DFT results

Q: What does RPBE//rev-vdW-DF2 give for an adlayer of PhEt on Ru(10-11) (1.59 nm² cell, PhEt: ethylbenzene) (remark: not checked against measurements; at best metastable in rev-vdW-DF2; a forced packing, past saturation)?
A: The mean adsorption energy (per adsorbate, negative for favorable adsorption) at a surface density of 3.2 nm⁻² is 0.89 eV.

Task: estimate the scalar-relativistic r2SCAN result for an isolated neutral Ca–Ga atom pair (lowest-lying state found, unrestricted orbitals).
Answer: 2M_S at R = 0.5 Å 1, 2M_S at R = 0.6 Å 3, 2M_S at R = 0.7 Å 3, 2M_S at R = 0.8 Å 3, 2M_S at R = 0.9 Å 3 and 2M_S at R = 1 Å 3

Q: What does ωB97M-V//r2SCAN+rVV10 give for MoO2Cl2 adsorbed on a full inhibitor layer of acetic acid (bound by AcOH + OH* → C2H3O2* + H2O; 0.7 per nm²) on methylated amorphous SiO2 (a model of SiOCH), with 2.8 Si-CH3 and 1.4 OH per nm² (1.45 nm² cell) (remark: not checked against measurements; one patch of a glass that a learned potential made; the slab may have a lower form)?
A: The E_ads of the molecule (negative = bound) is -0.60 eV.

Q: What does PBEsol on r2SCAN geometries give for cobalt diffusing by the vacancy mechanism in cubic nickel monoaluminide (Pm-3m, cubic) (substitutional on the Al site, paired with V_Al) (remark: not checked against measurements; an upper bound; activation energies built on it missed their lab check)?
A: The barrier to long-range 3D migration is 1.97 eV and the highest transition-state energy among the impurity hops, referenced to the ground-state impurity–vacancy complex is 1.10 eV.

Task: estimate the optB88-vdW//rev-vdW-DF2 result for H(ads) on Ir(111) with an existing CO coverage of 5.6 nm⁻² (slab area 1.61 × 10⁻¹⁴ cm² per cell) (remark: the same calculation in rev-vdW-DF2 missed its lab check on clean surfaces).
Answer: formation energy referenced to gas-phase H2 -0.42 eV

Q: What does optB88-vdW//rev-vdW-DF2 give for B/Cu(111) adlayer system with atomic B (slab area 0.9 × 10⁻¹⁴ cm² per cell) (remark: lies above a mixture of thinner and denser layers in rev-vdW-DF2)?
A: The mean energy of formation per adsorbate from BH3(g) and H2(g) at 17.7 per nm² is -0.59 eV and the mean energy of formation per adsorbate from BH3(g) and H2(g) at 22.2 per nm² is -0.63 eV.

Task: estimate the scalar-relativistic Hartree-Fock result for an isolated neutral Na–Sc atom pair (lowest-lying state found, unrestricted orbitals) (remark: unlike r2SCAN's).
Answer: 2M_S at R = 1.2 Å 2

Q: What does RPBE//rev-vdW-DF2 give for the dissociation of Si2H6* into SiH3SiH2* and H* on the Si-terminated HfSi(210) surface (lattice parameters b < c < a)?
A: The activation energy from the adsorbed reactant is 0.23 eV and the apparent activation barrier, referenced to the gas-phase reactant is -0.44 eV.

Task: estimate the r2SCAN+rVV10 result for the P21/c monoclinic phase of HfO2 with Si dopants occupying 6.25% of cation sites (polar-phase (001) in-plane lattice, ε_∥ = +1%, this phase in its lowest-energy epitaxial orientation, single quasirandom Hf30Si2O64 supercell) (remark: not checked against measurements).
Answer: shortest pseudocubic lattice parameter 5.037 Å, intermediate axis length of the pseudocubic unit cell 5.127 Å and largest of the three pseudocubic cell lengths 5.323 Å

Task: estimate the LDA result for Mg+Hf co-substituted AlN in the zinc blende structure (cation site fractions: Mg 8.33%, Hf 8.33%) (unstressed, disorder represented by a single Al40Mg4Hf4N48 quasirandom cell) (remark: not checked against measurements).
Answer: energy above the wurtzite phase 51.0 meV per formula unit

Q: What does r2SCAN+rVV10 give for Zr(NEtMe)4 adsorbed on Si(100)-(2×1), with one F on each dimer atom (coverage 0.42 per nm², intact) (remark: partly dissociated, with a bond stretched by over 18%; at best metastable, as a reacted form is lower in r2SCAN+rVV10)?
A: The deformation energy of the surface is 2.36 eV, the molecular deformation energy on adsorption is 1.45 eV, the adsorbate-surface interaction energy relative to the deformed fragments is -5.43 eV and the ΔE_c,nl on adsorption (nonlocal dispersion term) is -0.88 eV.

Task: estimate the rev-vdW-DF2//r2SCAN+rVV10 result for the reaction C5H14NSi* + H2O → SiMe3(NMe2) + OH* at a full inhibitor layer of (dimethylamino)trimethylsilane (bound by SiMe3(NMe2) → SiC5H14N* + ½ H2; 2.0 per nm²) on bare W(110) (1.48 nm² cell) (remark: r2SCAN+rVV10 missed its lab check on layers' densities and losses).
Answer: activation barrier relative to the adsorbed state 0.51 eV, apparent barrier (transition state vs. separated reactants) 0.30 eV, final-state energy with products adsorbed, relative to reactants at infinite separation -0.59 eV, net reaction energy with reactants and products at infinite separation 0.32 eV, annealed-surface reaction energy, separated reactants to separated products 0.02 eV and energy of desorption of the volatile product 0.91 eV

Task: estimate the CCSD(T)//ωB97X-D3(BJ) result for the gas-phase electron-impact dissociative ionization SnH2(SiH3) + e⁻ → H⁺ + SnH(SiH3) + 2e⁻ (remark: not checked against measurements).
Answer: thermodynamic threshold energy at 0 K 15.73 eV

Task: estimate the scalar-relativistic r2SCAN result for an isolated neutral B–Ne atom pair (state: lowest found, ratio: interaction energy / unscreened nuclear repulsion energy) (remark: not checked against measurements).
Answer: screening function χ at an internuclear separation of 0.25 Å 0.276, screening function χ at an internuclear separation of 0.3 Å 0.232, screening function χ at an internuclear separation of 0.35 Å 0.199, screening function χ at an internuclear separation of 0.4 Å 0.167, screening function χ at an internuclear separation of 0.45 Å 0.138 and screening function χ at an internuclear separation of 0.5 Å 0.112

Task: estimate the r2SCAN-D4//ωB97X-D3(BJ) result for the gas-phase ion-pair formation e⁻ + 4-NCC6H4NH2 → C7H5N2⁺ (SMILES N#Cc1ccc([NH])cc1) + H⁻ + e⁻ (parent molecule: 4-aminobenzonitrile) (remark: not checked against measurements).
Answer: thermodynamic threshold energy at 0 K 11.77 eV

Q: What does r2SCAN + T-matrix and Boltzmann transport give for cadmium replacing zinc in zinc(II) oxide (neutral defects at 1e20 cm⁻³) (remark: this method missed its lab check)?
A: The mean defect-induced phonon scattering rate at 1.5 THz is 5.8 ns⁻¹, the mean defect-induced phonon scattering rate at 2 THz is 75 ns⁻¹, the mean defect-induced phonon scattering rate at 3 THz is 33 ns⁻¹ and the mean defect-induced phonon scattering rate at 4 THz is 26 ns⁻¹.